formula  case  method  remark  result
thermal atomic layer deposition of Ru on Ru(0001) using Ru(CO)5, O2 and H2, pulsed in that order  doses: 10 Pa for 2 s then 100 Pa for 10 s then 100 Pa for 10 s, with 5 s purges  a mean-field microkinetic model on rev-vdW-DF2 (worse than guessing on published processes)  this model missed its lab check; the model has no sink for the precursor's carbon, so any that stays limits growth; rests on which adsorbates are assumed to crowd each other; the precursor may go on decomposing, so the real window may end far lower; the film may be impure  ALD window start temperature (temperature scan 50 to 400 °C) 50 °C
electron-attachment-induced cleavage of vapor-phase MoF5(OH) into neutral MoF4(OH) and the atomic fluorine anion  -  PBE0-D3(BJ)//ωB97X-D3(BJ)  not checked against measurements  0 K thermochemical limit for the reaction 0.17 eV